Calculated properties

MgCoIrAl (space group F-43m, No. 216)
functional: DFT (r2SCAN)
states at Fermi level with spin-orbit coupling: 0.27 per eV per atom
cohesive energy with spin-orbit coupling: 4.55 eV/atom

TiPt4 (space group P4/mmm, No. 123)
functional: DFT (r2SCAN)
states at Fermi level with spin-orbit coupling: 0.46 per eV per atom
cohesive energy with spin-orbit coupling: 5.79 eV/atom

Hg4MnSe5 (space group I-4, No. 82)
functional: r2SCAN+rVV10
states at Fermi level with spin-orbit coupling: 0.00 per eV per atom

Pb2PuI6 (space group C2/m, No. 12)
functional: r2SCAN+rVV10
states at Fermi level with spin-orbit coupling: 0.57 per eV per atom

Y2TaIr4Ga3 (space group P-4m2, No. 115)
functional: DFT (r2SCAN)
states at Fermi level with spin-orbit coupling: 0.55 per eV per atom

Mg3Pt7 (space group C2/m, No. 12)
functional: DFT (r2SCAN)
states at Fermi level with spin-orbit coupling: 0.61 per eV per atom
cohesive energy with spin-orbit coupling: 4.75 eV/atom

La4Cu2Sn5 (space group C2/m, No. 12)
functional: DFT (r2SCAN)
states at Fermi level with spin-orbit coupling: 0.36 per eV per atom

Rh3Ir7 (space group C2/m)
functional: DFT (r2SCAN)
states at Fermi level with spin-orbit coupling: 0.98 per eV per atom
cohesive energy with spin-orbit coupling: 6.08 eV/atom

cobalt distannide (space group C2/m, No. 12)
functional: DFT (r2SCAN)
states at Fermi level with spin-orbit coupling: 0.60 per eV per atom

MgCu5Au6 (space group Immm, No. 71)
functional: DFT (r2SCAN)
states at Fermi level with spin-orbit coupling: 0.29 per eV per atom

Ni3Sb(PO4)4 (space group Pm, No. 6)
functional: r2SCAN+U
states at Fermi level with spin-orbit coupling: 0.07 per eV per atom

NdAuGe (space group P6_3mc, No. 186)
functional: DFT (r2SCAN)
states at Fermi level with spin-orbit coupling: 0.26 per eV per atom

Ra3TiNb2O9 (space group C2/m, No. 12)
functional: r2SCAN+U
states at Fermi level with spin-orbit coupling: 0.23 per eV per atom

La3Pd4Sb4 (space group Immm, No. 71)
functional: DFT (r2SCAN)
states at Fermi level with spin-orbit coupling: 0.37 per eV per atom

HfTiZnAl (space group P4mm, No. 99)
functional: DFT (r2SCAN)
states at Fermi level with spin-orbit coupling: 0.58 per eV per atom
cohesive energy with spin-orbit coupling: 4.24 eV/atom

Ba2GeSbAs (space group P2_1/m, No. 11)
functional: r2SCAN+rVV10
states at Fermi level with spin-orbit coupling: 0.11 per eV per atom

Co6AuP4 (space group P-6m2)
functional: DFT (r2SCAN)
states at Fermi level with spin-orbit coupling: 0.27 per eV per atom

La4SbAsS2 (space group P2/m, No. 10)
functional: r2SCAN+rVV10
states at Fermi level with spin-orbit coupling: 0.40 per eV per atom

YMg2Sn2 (space group P4/mmm, No. 123)
functional: DFT (r2SCAN)
states at Fermi level with spin-orbit coupling: 0.35 per eV per atom

La2Pt3AgAs4 (space group P-4m2, No. 115)
functional: DFT (r2SCAN)
states at Fermi level with spin-orbit coupling: 0.27 per eV per atom

Ba2PdBi5 (space group I4mm)
functional: r2SCAN+rVV10
states at Fermi level with spin-orbit coupling: 0.44 per eV per atom

Bi2Te2Cl (space group C2/m, No. 12)
functional: r2SCAN+rVV10
states at Fermi level with spin-orbit coupling: 0.22 per eV per atom

Ti4CoIr (space group P4/mmm, No. 123)
functional: DFT (r2SCAN)
states at Fermi level with spin-orbit coupling: 0.56 per eV per atom
cohesive energy with spin-orbit coupling: 5.44 eV/atom

LaIr2Zn2 (space group P4/mmm, No. 123)
functional: DFT (r2SCAN)
states at Fermi level with spin-orbit coupling: 0.53 per eV per atom
cohesive energy with spin-orbit coupling: 4.48 eV/atom